DFT results

At the r²SCAN level, TiOsP (P-62m) (r2SCAN structure) shows a Fermi velocity averaged over the Fermi surface of 2.47 ×10⁵ m/s.